Computed values

We ran DFT-PBEsol on SrCdO2 (P3121) (on the lattice of SrZnO2) and found that its computed electronic band gap is 1.8 eV.

When AgSn2Sb (R-3m) is calculated with DFT-PBEsol, the atomic volume is 25 Å³ per atom.

We ran DFT-PBEsol on V4Au (I4/m) and found that its second-order elastic constant C33 is 277.1 GPa, its second-order elastic constant C44 is 69.19 GPa, its ν (Hill average) is 0.344, its longitudinal sound velocity v_l (polycrystalline) is 5.497 km s⁻¹, its transverse acoustic velocity v_T in polycrystalline form is 2.681 km s⁻¹ and its θ_D from the mean sound velocity is 375.1 K.

We ran AM05 on In8P4As3Sb (P3m1) and found that its atomic volume is 28 Å³ per atom.

We ran DFT-PBEsol on Ag2AlGaSe2Te2 (C2) and found that its softest optical mode frequency at q = 0 (negative if unstable) is 23.76 cm-1.

When Mn3HgTe4 (Pm) is calculated with rev-vdW-DF2+SOC (remark: not the ground state), the density of electronic states g(E) within roughly 0.2 eV on either side of the Fermi level is 0.285 states/eV per atom, the maximum site-projected spin moment is 4.284 μ_B and the magnitude of the largest atomic orbital magnetic moment is 0.030 μ_B.

We ran DFT-PBEsol on Cu2NiPbO4 (P2/m) (remark: not the ground state) and found that its magnetic moment is 0.2 μB/atom.

We ran DFT (LDA) on TiP4 (C2/m) and found that its E_f is -0.5 eV/atom.

When CsCaAt3 (P63/mmc) is calculated with PET-MAD-S 1.6 (machine-learned potential), the E_f is -1.7 eV/atom.

When Y2OSeF2 (R-3m) is calculated with SevenNet-l3i5 (machine-learned potential) (remark: without LO-TO splitting), the highest phonon wavenumber at q = 0 (without LO–TO splitting) is 488 cm-1.

When SrMn2P2 (P-3m1) is calculated with MS0, the magnetic moment is 1.3 μB/atom.

We ran BEEF-vdW on PdTe2 (P-3m1) and found that its density of electronic states g(E) within roughly 0.2 eV on either side of the Fermi level is 0.504 states/eV per atom and its average v_F is 6.357 10⁵ m/s.

When W2MoAl (Ama2) is calculated with optPBE-vdW, the E_f is -0.1 eV/atom.

We ran DFT-r2SCAN on CdHgZn2S4 (I-4) and found that its direction-averaged hole mass m_h (harmonic mean) is 0.391 mₑ.

We ran DFT-HSE06 on CdHg3S4 (P-43m) (remark: doubtful: it includes the strain energy of another functional's geometry) and found that its alloy formation enthalpy from the F-43m parent compounds CdS and HgS is 0.492 meV per atom.

We ran DFT-PBEsol on Cu2TlInSe4 (I-4) and found that its transverse acoustic velocity v_T in polycrystalline form is 1.793 km s⁻¹ and its θ_D from the mean sound velocity is 206.0 K.

We ran optB86b-vdW on ZrZn2 (P63/mmc) and found that its E_f is -0.2 eV/atom. Experimentally, ZrZn2 (Fd-3m) has a formation enthalpy of -148 kJ/mol, or -0.512 eV/atom (298 K).

We ran DFT-r2SCAN on Ta2TiN3 (Amm2) and found that its atomic volume is 10 Å³ per atom.

When MnPdNi4 (F-43m) is calculated with MACE-MPA-0 (machine-learned potential), the atomic volume is 13 Å³ per atom.

We ran DFT-PBEsol on ZrVC (P21/m) and found that its E_f is -0.5 eV/atom.

We ran DFT-HSE06 on HfTiC2 (Pmmn) (remark: doubtful: it includes the strain energy of another functional's geometry) and found that its E_f is -1.0 eV/atom.

We ran DFT-PBEsol on Ga4Al3N7 (R3m) (on the lattice of Sc4Al3N7) (remark: without LO-TO splitting) and found that its highest phonon wavenumber at q = 0 (without LO–TO splitting) is 684 cm-1.

We ran PET-MAD-S 1.6+D3(BJ) (machine-learned potential) on In2Al2AsSb3 (P3m1) and found that its bulk modulus B is 52 GPa.

We ran CHGNet 0.3.0 (machine-learned potential) on NbAgCo3Ni (R3m) (+1.5% biaxial strain in the (0001) plane) (remark: without LO-TO splitting) and found that its highest phonon wavenumber at q = 0 (without LO–TO splitting) is 286 cm-1.